Computed values

r2SCAN+U gives monoclinic Li4Cr5Ti3O16 [#10] a mean linear CTE at room temperature (r2SCAN+U, full QHA) of 9.9 10⁻⁶/K and a fraction of the positive contribution to thermal expansion canceled by modes with negative Grüneisen parameters at room temperature (r2SCAN+U) of 0.00 %.